DFT results

According to r2SCAN+rVV10 shifted to the HSE06 gap, Br2 I1 La1 N1 Pu1 (C2/m) has a refractive index n (λ → ∞) of 2.16, an electronic dielectric constant of 4.69, an index of refraction at 589 nm of 2.28, a Δn(λ → ∞) of 0.031, a birefringence at a wavelength of 589 nm of 0.104 and an optical absorption edge at 1 μm⁻¹ (direct transitions only) of 2.42 eV.
At the r2SCAN+U shifted to the HSE06 gap level, Ni3 O12 Sr1 Ti4 (Im-3) shows a refractive index n (λ → ∞) of 2.36, an electronic dielectric constant of 5.56, an index of refraction at 589 nm of 2.48, an Abbe value of 14, an optical absorption edge at 1 μm⁻¹ (direct transitions only) of 3.28 eV and a calculated absorption threshold measured from the band-gap energy of 0.22 eV.
According to r2SCAN+U shifted to the HSE06 gap, Bi3 Mn1 O7 (Pm) has a refractive index n (λ → ∞) of 2.72, an electronic dielectric constant of 7.38, an index of refraction at 589 nm of 2.79, a Δn(λ → ∞) of 0.081, a birefringence at a wavelength of 589 nm of 0.525 and an optical absorption edge at 1 μm⁻¹ (direct transitions only) of 1.32 eV.
At the r2SCAN+rVV10 shifted to the HSE06 gap level, C5H7Cl2N5 (Pnma) shows a refractive index n (λ → ∞) of 1.81, an electronic dielectric constant of 3.27, an index of refraction at 589 nm of 1.86, a Δn(λ → ∞) of 0.367, a birefringence at a wavelength of 589 nm of 0.410 and an Abbe value of 21.
At the r2SCAN+rVV10 shifted to the HSE06 gap level, C7H11MnN5O7 (P-1) shows a refractive index n (λ → ∞) of 1.65, an electronic dielectric constant of 2.73, an index of refraction at 589 nm of 1.68, a Δn(λ → ∞) of 0.282, a birefringence at a wavelength of 589 nm of 0.306 and an Abbe value of 38.
According to r2SCAN+U shifted to the HSE06 gap, Ruddlesden–Popper Ca3Mn2O7 (Cmc21) has a refractive index n (λ → ∞) of 2.34, an electronic dielectric constant of 5.46, an index of refraction at 589 nm of 2.51, a Δn(λ → ∞) of 0.025, a birefringence at a wavelength of 589 nm of 0.082 and an optical absorption edge at 1 μm⁻¹ (direct transitions only) of 2.81 eV.
At the r2SCAN shifted to the HSE06 gap level, Rh1 Sb1 Se1 (Pca21) shows a refractive index n (λ → ∞) of 4.16, an electronic dielectric constant of 17.3, an index of refraction at 589 nm of 5.42, a Δn(λ → ∞) of 0.012, a birefringence at a wavelength of 589 nm of 0.446 and an optical absorption edge at 1 μm⁻¹ (direct transitions only) of 1.58 eV.
At the r2SCAN+rVV10 shifted to the HSE06 gap level, H3 K1 O6 Se2 (P21/c) shows a refractive index n (λ → ∞) of 1.72, an electronic dielectric constant of 2.97, an index of refraction at 589 nm of 1.75, a Δn(λ → ∞) of 0.060, a birefringence at a wavelength of 589 nm of 0.065 and an Abbe value of 42.
At the r2SCAN+U shifted to the HSE06 gap level, Mo4 Ni4 O19 (P1) shows a refractive index n (λ → ∞) of 1.93, an electronic dielectric constant of 3.74, an index of refraction at 589 nm of 2.02, a Δn(λ → ∞) of 0.105, a birefringence at a wavelength of 589 nm of 0.150 and an optical absorption edge at 1 μm⁻¹ (direct transitions only) of 2.20 eV.
According to r2SCAN+rVV10 shifted to the HSE06 gap, Cr2 Mn1 Rb2 Se6 (C2/m) has a refractive index n (λ → ∞) of 3.11, an electronic dielectric constant of 9.68, an index of refraction at 589 nm of 3.10, a Δn(λ → ∞) of 0.640, a birefringence at a wavelength of 589 nm of 0.438 and an optical absorption edge at 1 μm⁻¹ (direct transitions only) of 0.84 eV.
At the r2SCAN shifted to the HSE06 gap level, K3PtO2 (Pnnm) shows a refractive index n (λ → ∞) of 1.89, an electronic dielectric constant of 3.57, an index of refraction at 589 nm of 1.99, a Δn(λ → ∞) of 0.067, a birefringence at a wavelength of 589 nm of 0.104 and an optical absorption edge at 1 μm⁻¹ (direct transitions only) of 2.04 eV.
At the r2SCAN+rVV10 shifted to the HSE06 gap level, Cs11Tl6Cl29 (C2/m) shows a refractive index n (λ → ∞) of 1.85, an electronic dielectric constant of 3.41, an index of refraction at 589 nm of 1.92, a Δn(λ → ∞) of 0.010, a birefringence at a wavelength of 589 nm of 0.011 and an optical absorption edge at 1 μm⁻¹ (direct transitions only) of 2.87 eV.